crystal, case, functional, remark, result
rutile (TiO2), "Hg-for-Ti substitution (HgTi), μ_tot(q = +1) = 1 μB, μ_tot(q = 0) = 0 μB", DD-r2SCAN, one charge is never the lowest (negative U); depends on the cell's size, mass-weighted displacement ΔQ between the charge states (+1/0) 2.11 amu^½ Å; largest displacement of an atom between the charge states (+1/0) 0.14 Å
clean α-quartz SiO2(0001) terminated with Si–O–Si bridges, "reaction GaMe3 → GaMe2* + Me* (dissociative adsorption), lateral cell size 1.44 nm²", HSE06-D3(BJ)//r2SCAN+rVV10, r2SCAN+rVV10 missed its lab check on barriers; another bond may react more easily; may be largely strain, reverse barrier 0.24 eV
interstitial Cl inside the layer in free-standing monolayer ZrNCl (β), -, r2SCAN+rVV10, a further charge may be stable; its charges may be different centres, most stable charge with Fermi level in mid gap 1 e
an antiparallel bilayer of CdI2-type ZnCl2 on HfS2 in AbC AcB stacking, "sites lettered from the bottom, anions in capitals, strained to a common lattice", HSE06 on r2SCAN+rVV10 geometries, not checked against measurements, valence band maximum relative to the vacuum above (at Γ) -6.875 eV; share of the valence band maximum on layer 1 from the bottom 100 %; share of the valence band maximum on layer 2 from the bottom 0.00 %; conduction band minimum relative to the vacuum above (at M) -4.930 eV; share of the conduction band minimum on layer 1 from the bottom 100 %; share of the conduction band minimum on layer 2 from the bottom 0.00 %